{"compound": "MgZnSi2N4", "space_group": "Pc", "method": "B3LYP", "remark": "doubtful: it includes the strain energy of another functional's geometry", "mixing enthalpy with respect to Pna21 ZnSiN2 and Pna21 MgSiN2 [meV atom⁻¹]": -5.536}
{"compound": "GeSi2C2Sn", "space_group": "Cm", "system": "neutral missing C atom (next to 3 Si and 1 Sn), 36-atom cell, μi = μi(pure element)", "method": "LAK", "remark": "doubtful: it includes the strain energy of another functional's geometry", "formation enthalpy [eV]": 1.9}